Simulation summary

[r2SCAN-D4//rev-vdW-DF2] solid Ga(iPr-amd)2Cl, molecular crystal, space group C2/c, 2 formula units per primitive cell (remark: the same calculation in rev-vdW-DF2 missed its lab check on differences between like compounds): electronic energy change on sublimation (no vibrational terms) = 131.5 kJ mol⁻¹, latent heat of sublimation at 298 K, estimated by subtracting 2RT from the static energy = 126.5 kJ mol⁻¹, D4 dispersion contribution to the static sublimation energy = 83.5 kJ mol⁻¹
[r2SCAN+rVV10//rev-vdW-DF2] sublimation Ga2(mmp)2Cl4(s) → Ga2(mmp)2Cl4(g), molecular crystal, space group P21/c, 2 formula units per primitive cell (remark: the same calculation in rev-vdW-DF2 missed its lab check on differences between like compounds): electronic energy change on sublimation (no vibrational terms) = 150.8 kJ mol⁻¹, molar enthalpy of sublimation at T = 298 K = 145.7 kJ mol⁻¹
[r2SCAN-D4//rev-vdW-DF2] solid In(dmap)2(Me), molecular crystal, space group P-1, 2 formula units per primitive cell, hypothetical packing copied from the Ga analogue (remark: the same calculation in rev-vdW-DF2 missed its lab check on differences between like compounds): electronic energy change on sublimation (no vibrational terms) = 99.0 kJ mol⁻¹, latent heat of sublimation at 298 K, estimated by subtracting 2RT from the static energy = 94.0 kJ mol⁻¹, D4 dispersion contribution to the static sublimation energy = 60.9 kJ mol⁻¹
[PBE0-D4//rev-vdW-DF2] solid Lu(C5H5)3, molecular crystal, space group P212121, 4 formula units per primitive cell, hypothetical packing copied from the Yb analogue (remark: the same calculation in rev-vdW-DF2 missed its lab check on differences between like compounds): electronic energy change on sublimation (no vibrational terms) = 101.9 kJ mol⁻¹, molar enthalpy of sublimation at T = 298 K = 96.4 kJ mol⁻¹, D4 dispersion contribution to the static sublimation energy = 103.2 kJ mol⁻¹
[r2SCAN-D4//rev-vdW-DF2] the sublimation 1/2 Mn2(C4H14NSi2)4(s) → MnC8H28N2Si4(g) (C4H14NSi2 has SMILES C[SiH](C)[N-][SiH](C)C), molecular crystal, space group P-1, 1 formula unit per primitive cell (remark: the same calculation in rev-vdW-DF2 missed its lab check on differences between like compounds; the crystal's bond lengths may be wrong, to judge by measurements): electronic energy change on sublimation (no vibrational terms) = 172.3 kJ mol⁻¹, latent heat of sublimation at 298 K, estimated by subtracting 2RT from the static energy = 167.3 kJ mol⁻¹
[r2SCAN+rVV10//rev-vdW-DF2] solid Hf(C5H5)2(Me)Cl, molecular crystal, space group P21/c, 4 formula units per primitive cell, hypothetical packing copied from the Zr analogue, an ordered model of a disordered crystal (remark: the same calculation in rev-vdW-DF2 missed its lab check on differences between like compounds): electronic energy change on sublimation (no vibrational terms) = 106.9 kJ mol⁻¹, latent heat of sublimation at 298 K, estimated by subtracting 2RT from the static energy = 101.9 kJ mol⁻¹
[PBE0-D4//rev-vdW-DF2] sublimation 1/2 Ga2(C5H10N)2H4(s) → GaC5H12N(g) (C5H10N has SMILES C1CC[N-]CC1), molecular crystal, space group P21/c, 2 formula units per primitive cell (remark: the same calculation in rev-vdW-DF2 missed its lab check on differences between like compounds): electronic energy change on sublimation (no vibrational terms) = 152.4 kJ mol⁻¹, molar enthalpy of sublimation at T = 298 K = 146.5 kJ mol⁻¹
[rev-vdW-DF2] solid Fe(C5Me5)2, molecular crystal, space group Cmce, 2 formula units per primitive cell (remark: this method missed its lab check on differences between like compounds; this functional's sublimation energies depend on the pseudopotentials): electronic energy change on sublimation (no vibrational terms) = 114.9 kJ mol⁻¹, molar enthalpy of sublimation at T = 298 K = 110.9 kJ mol⁻¹, rigid-molecule static sublimation energy (in-crystal molecular geometry) = 118.0 kJ mol⁻¹, conformational energy change from the in-crystal to the relaxed gas-phase geometry = -3.1 kJ mol⁻¹
[PBE0-D4//rev-vdW-DF2] sublimation 1/2 Ga2(C8H18As)2(Et)4(s) → GaAsC12H28(g) (C8H18As has SMILES CC(C)(C)[As-]C(C)(C)C), molecular crystal, space group P2/c, 2 formula units per primitive cell, hypothetical packing copied from the In analogue (remark: the same calculation in rev-vdW-DF2 missed its lab check on differences between like compounds): electronic energy change on sublimation (no vibrational terms) = 158.9 kJ mol⁻¹, molar enthalpy of sublimation at T = 298 K = 152.0 kJ mol⁻¹
[r2SCAN-D4//rev-vdW-DF2] solid Sc(C5Me5)2(allyl), molecular crystal, space group I-4, 4 formula units per primitive cell, hypothetical packing copied from the Lu analogue (remark: the same calculation in rev-vdW-DF2 missed its lab check on differences between like compounds): electronic energy change on sublimation (no vibrational terms) = 113.6 kJ mol⁻¹, latent heat of sublimation at 298 K, estimated by subtracting 2RT from the static energy = 108.7 kJ mol⁻¹, D4 dispersion contribution to the static sublimation energy = 76.8 kJ mol⁻¹
[rev-vdW-DF2] crystalline SiBr₄, molecular crystal, space group Pa-3, 8 formula units per primitive cell (remark: this method missed its lab check on differences between like compounds; this functional's sublimation energies depend on the pseudopotentials): electronic energy change on sublimation (no vibrational terms) = 63.6 kJ mol⁻¹, molar enthalpy of sublimation at T = 298 K = 58.7 kJ mol⁻¹, rigid-molecule static sublimation energy (in-crystal molecular geometry) = 63.7 kJ mol⁻¹, conformational energy change from the in-crystal to the relaxed gas-phase geometry = -0.1 kJ mol⁻¹
[r2SCAN+rVV10//rev-vdW-DF2] solid Hf(C6H10NO2)2(OtBu)2 (C6H10NO2 has SMILES CC([O-])=CC(=O)N(C)C), molecular crystal, space group C2/c, 2 formula units per primitive cell, hypothetical packing copied from the Ti analogue (remark: the same calculation in rev-vdW-DF2 missed its lab check on differences between like compounds): electronic energy change on sublimation (no vibrational terms) = 165.3 kJ mol⁻¹, latent heat of sublimation at 298 K, estimated by subtracting 2RT from the static energy = 160.3 kJ mol⁻¹